Calculated properties

According to r2SCAN+rVV10, Sr3DyRhO6 (space group R-3c) has a bulk modulus of 123 GPa.

According to r2SCANh, RbNb3O6(TeO3)2 (space group Pbcm) has an electronic permittivity of 4.28, a lowest optical vibration at Γ of 55 cm⁻¹ and a highest vibration at Γ, with the longitudinal shift of 921 cm⁻¹.